We ran r2SCAN on Cr2Pd3Pt5 (Pm) (no spin) and found that its lattice constant a is 6.117 angstrom, its lattice constant b is 3.826 angstrom, its c-axis lattice parameter is 6.138 angstrom, its mass per unit volume is 16.17 g/cm³ and its mean distance to the closest neighbouring atom is 2.675 angstrom. We ran r2SCAN-L on SnLa4Se3 (#139) (uniaxial [110] strain of -2.25%, laterally clamped) and found that its DOS within ~0.2 eV of E_F is 0.451 states/eV per atom.